DFT results

Compound  Space group  System  Theory  Remark  Result
Yb3PbO  Pm-3m  holes  HSE06 with spin–orbit coupling  -  Seebeck coefficient at 600 K (doping 1e+18 per cm³) -19 μV/K; Seebeck coefficient at 600 K (doping 1e+19 per cm³) 52 μV/K; Seebeck coefficient at 600 K (doping 1e+20 per cm³) 126 μV/K; Seebeck coefficient at 600 K (doping 1e+21 per cm³) 22 μV/K
CuGaTe2  P3m1  -  HSE06 with spin–orbit coupling  -  undoped conductivity over relaxation time (300 K) 5.5 ×10¹⁸ per Ω m s; undoped conductivity over relaxation time (600 K) 8.9 ×10¹⁸ per Ω m s; undoped conductivity over relaxation time (900 K) 13 ×10¹⁸ per Ω m s
Bi2O2S  Pnnm  -  r²SCAN  -  rms displacement at 298 K (Bi, a) 0.106 Å; rms displacement at 298 K (Bi, b) 0.096 Å; rms displacement at 298 K (Bi, c) 0.112 Å; rms displacement at 298 K (O, a) 0.089 Å; rms displacement at 298 K (O, b) 0.095 Å; rms displacement at 298 K (O, c) 0.088 Å
Zr3Fe3GaGe2  P-62m  -  r2SCAN with spin–orbit coupling  -  orbital moments (spins along a, Ga) -0.003 μB; orbital moments (spins along [120], Zr) -0.008 μB; orbital moments (spins along [120], Ga) -0.003 μB
alpha-SnO  P4/nmm  Sb on Sn's site, in the growth that favours it most  r2SCAN+rVV10 with HSE06 band edges  further charges may be stable  formation energy with Fermi level at valence band top (charge +1) 0.82 eV
SrCa3Cu  Pm-3m  -  r²SCAN  -  field gradient's asymmetry (Ca) 0.00
Ge4As2Te7(0001)/ZnGeO3(0001) heterointerface  -  -  r2SCAN+rVV10 with HSE06 band edges  -  valence offset (film less substrate) 2.16 eV; conduction offset (film less substrate) -2.16 eV
La4SnP2  Cmcm  -  r2SCAN+rVV10  -  energy above hull 30 meV/atom; cohesive energy 5.27 eV/atom; states at Fermi level 0.54 per eV per atom; unenhanced Sommerfeld coefficient 8.89 mJ/(mol K²); formation energy with spin-orbit coupling -1.350 eV/atom
wurtzite ZnO  P63mc  Hf on Zn's site, in the growth that favours it most  r2SCAN with HSE06 band edges  further charges may be stable  formation energy with Fermi level in mid gap -0.73 eV
TiGe2(010) covered by CuS(0001)  -  -  r2SCAN+rVV10  -  work of separation 1.04 J/m²; shortest distance across 2.41 Å; contact potential 1.02 eV
In0.25Al0.4375Ga0.3125N/In0.125Al0.3125Ga0.5625N, strained to GaN (10−10)  -  -  HSE06 with spin–orbit coupling  this method failed a lab check: barrier for holes  hole barrier from the first layer into the second -0.077 eV
Hf2Pt2GaSb  I-42d  -  HSE06 with spin–orbit coupling  -  undoped Seebeck coefficient (a, 600 K) -26 μV/K
SrIrGa3  Cmcm  193Ir Mössbauer spectrum  r²SCAN  -  quadrupole splitting (Ir) -1.57 mm/s; field gradient Vzz (Ir) -9.30 ×10²¹ V/m²; field gradient's asymmetry (Ir) 0.78
YBiSe3  P2_1/m  -  r2SCAN+rVV10 and r2SCAN  -  hole polaron mass 1.0 m_e
Ca2AuN  Cmcm  neutral Ca vacancy, site 4c at 0 0.28 0.25, Ca-rich  r²SCAN  ends as Au on Ca's site beside a vacancy of Au  change of net moment 0.0 μB
Y3PtTe  P2_1/m  -  r2SCAN+rVV10  -  field gradient Vzz (Pt) -38.4 ×10²¹ V/m²; field gradient's asymmetry (Pt) 0.42